First-principles data

r2SCAN predicts that an O atom (bonded to 1 In and 2 Zn; to 2 In and 2 Zn without the defect; 3.64 Å from the defect) at an O vacancy holding one H (charge -1; as H on metal; the missing O was bonded to 3 In and 1 Zn; nearest metals Zn at 1.7 Å, In at 1.9 Å, In at 2.7 Å, Zn at 3.1 Å and In at 3.2 Å) in In-Ga-Zn oxide (amorphous, 5:1:6 metal atomic ratio) (remark: such values missed their lab check; a learned potential made the glass; metals trap two of the electrons, and in HSE06 such forms are almost never as stable as charge +1) has a C_Q(¹⁷O) of 4.07 MHz and an asymmetry η_Q of the quadrupole coupling tensor of 0.59.
r2SCAN+rVV10 predicts that the band of the O-H stretch of hydrogen-bonded OH bonded to Si (mixed with the antisymmetric C-H stretch of CH3 bonded to N; C-H stretch of CH3 bonded to N; the lower in wavenumber of 2 such; one mode per cell) at the reacting site after the step O-H* + Mo(NMe2)4 → O-Mo(NMe2)3* + HNMe2 on α-cristobalite SiO2(101) surface with 4.9 single silanol groups per nm² (1.6 nm² per periodic cell) (remark: such values missed their lab check in r2SCAN+rVV10; the product may have lower forms) has a band position (harmonic approximation) of 3015 cm-1 and a harmonic wavenumber with deuterium substituted for hydrogen of 2209 cm-1.
DD-r2SCAN gives Al on Ge's site next to Al on Ge's site in rutile GeO2 [P42/mnm] (in its lowest form at each charge) (remark: the supercell may bias an open shell's anisotropy; not checked against measurements) a lowest principal value of the defect elastic dipole, q = -1, Fermi energy at the valence-band maximum (expansion positive) of -3.8 eV, an elastic dipole P_mid (intermediate eigenvalue, positive for outward expansion of the crystal), charge -1, E_F = VBM of 0.1 eV and a largest principal elastic dipole component, q = -1, Fermi level referenced to and set at the VBM (positive sign for lattice dilation) of 5.4 eV.
r2SCAN molecular dynamics predicts that one impact of a neutral 25 eV Ar atom on Si(111) surface with every top-layer atom capped by a single Cl (incident along the surface normal, on a trajectory passing 1.72 Å from the Cl atom 2.1 Å above the top and 1.72 Å from the Si atom at the top, substrate at 0 K, depth measured down from the topmost host atom, negative above it) (remark: one trajectory, not a mean) has a depth of the projectile at t = 1.2 fs of -5.33 Å, a depth of the projectile at t = 7.1 fs of -4.68 Å, a depth of the projectile at t = 13 fs of -4.03 Å, a depth of the projectile at t = 19.1 fs of -3.39 Å, a depth of the projectile at t = 25.7 fs of -2.75 Å and a depth of the projectile at t = 32.9 fs of -2.12 Å.
rev-vdW-DF2//r2SCAN+rVV10 predicts that the etch step *Zr + *OH + HF(g) + NH3(g) → *Zr-F + H2O(g) + NH3(g) (HF turning OH into H2O, with NH3 as the proton's relay) on monoclinic ZrO2(001) carrying 7.5 bridging OH groups per nm² (A_cell = 1.07 nm²) (remark: not checked against measurements; a higher saddle may lie on the way; a lower path may exist; the saddle covers only a later part of the step; the saddle covers only part of the step) has an E_a,rev (from an intermediate) of 0.01 eV.
r2SCAN predicts that Pt on B's site in NbB2 [P6/mmm] (remark: not checked against measurements; the ideal crystal is unstable in this method) has a heat of solution of platinum (references: bulk Pt and bulk B) of 2.03 eV.
r2SCAN predicts that the Ca–Mg complex (Ca_La–Mg_Al) in rhombohedral LaAlO3 [R-3c, no. 167] (global-minimum configuration found for each charge state) (remark: rough, as the host's stress is far from linear; the pair may not be bound; one charge would lose its carrier to a band; not checked against measurements) has a pressure coefficient of ε(0/-2) − E_V of -6 meV/GPa and a pressure derivative of the (0/-2) level depth below the conduction-band minimum of 0 meV/GPa.
RPBE//r2SCAN+rVV10 predicts that the reaction MoO2Cl2 → MoO2Cl* + Cl* (dissociative adsorption) on pristine Ti(0001) surface (in-plane supercell area 1.19 nm²) (remark: r2SCAN+rVV10 missed its lab check on barriers; a higher saddle may lie on the way; a lower path may exist; its electronic state is in doubt; other bonds change too; r2SCAN+rVV10's magnetism here may be an artefact; the saddle covers only a later part of the step; the saddle covers only part of the step) has an energy barrier of the reverse step of 0.27 eV.
rev-vdW-DF2 predicts that the band of the Al-O stretch of O bonded to Al and Hf (mixed with the Hf-O stretch of O bonded to Al and Hf; one mode per cell) at the reacting site after the step O-H* + HfCl4 → O-HfCl3* + HCl on AlN(10-10) passivated with one OH group on every outermost Al and one H atom on every outermost N (0.9 nm² per periodic cell) (remark: the product may have lower forms) has a mean length of the bonds involved in the stretch of 1.743 Å.
DD-PBE0 on HSE06 geometries gives Si-site Ru in 4H-SiC (4H polytype, charge -1, spin 1/2, on the hexagonal site of Si, about Cs symmetry, nucleus: C with 4 Si at 1.88 to 1.90 Å, 4.77 Å from the atom with the most spin, mean of 2 alike) an A_iso(¹³C) of 20.6 MHz, a ¹³C anisotropic hyperfine parameter b (A∥ = a + 2b) of 1.76 MHz and an atomic spin population (Voronoi partitioning) of 0.019 electrons.
r2SCAN+rVV10//rev-vdW-DF2 gives the loss of one H atom from adsorbed CH2CH(O)CCH to the Rh(100) surface, leaving CHCCH(CH)O* and H* (remark: the same calculation in rev-vdW-DF2 missed its lab check) an E_a from the adsorbed reactant of 0.46 eV.
HSE06 predicts that Ti_ad on free-standing puckered single-layer SnSe (remark: the same atoms are lower as another defect; such sites, shapes and spins missed their lab check) has a total spin moment, charge state +2 of 2 μ_B, a nearest-neighbour Ti–Se distance in charge state +2 of 2.53 Å, a height of the Ti atom above the outermost atomic plane (q = +2) of 0.72 Å, a Bader charge of Ti for the defect in charge state +2 of 1.24 e, a total spin moment, charge state +1 of 1 μ_B and a nearest-neighbour Ti–Se distance in charge state +1 of 2.37 Å.
r2SCAN+rVV10 gives substitutional Ni on the Mo site with an adjacent H adatom in freestanding single-layer 2H-MoS2 (remark: not checked against measurements) an E_b (energy cost of separating the pair) for neutral pair from neutral constituents of 2.21 eV.
r2SCAN ΔSCF on r2SCAN+rVV10 geometries predicts that a surface O atom (bonded to H and Zn; accepting an H bond from O; 0.7 Å above the adsorbate-free surface's top heavy atom) beside intact adsorbed H2S on hydroxylated w-ZnO(0001) with a bridging OH coverage of 5.6 nm⁻² (surface concentration Γ = 0.92 nm⁻²) (remark: its lab check passed, but had no case like this; the slab has an unscreened polarization field; at best metastable, as a reacted form is lower; a bond of the surface opens) has an O 1s final-state shift vs. the substrate line of 1.21 eV.
HSE06 predicts that the F–W complex (F_O–W_Hf) in HfZrO4 [Pc, no. 7] (polar orthorhombic phase, Hf and Zr in alternate (001) planes, charge 0, spin 3/2, on the O site with 2 Hf and 1 Zr at a mean 2.11 Å, about C1 symmetry, nucleus: W with 5 O at 2.04 to 2.16 Å and 1 F at 2.20 Å, part of the defect and with the most spin) (remark: transition-metal guests' couplings missed their lab check; much of the isotropic part may be the PAW potential's error; the PAW potential made test molecules' isotropic parts too large; the orbital term is left out, and may be large; the isotropic part lacks core polarization; in a test radical the isotropic part was over 25% off the all-electron value) has an isotropic hyperfine parameter a for ¹⁸³W of -142 MHz.
rev-vdW-DF2 gives an ordered monolayer of the sulfonic acid C18H38O3S (R-SO3H → RSO3* + ½ H2, R = octadecyl) on bare W(110) substrate (areal density 3.54 nm⁻², 1-molecule supercell) (remark: this kind of calculation missed its lab check) a d_SAM (top uncoated-surface atom to top adsorbate atom, excl. H) of 17.4 Å.